{"formula": "cubic MgCa3", "sg": "Pm-3m", "xc": "r2SCAN", "length of lattice vector a [angstrom]": 5.283, "mass density [g/cm³]": 1.627, "nearest-neighbor distance averaged over all atoms [angstrom]": 3.736}
{"formula": "monoclinic sodium cyanide", "sg": "Cc", "xc": "PBEsol", "remark": "doubtful", "length of lattice vector a [angstrom]": 6.412, "c-axis length [angstrom]": 8.315, "interaxial angle β in the conventional cell [deg]": 106.6}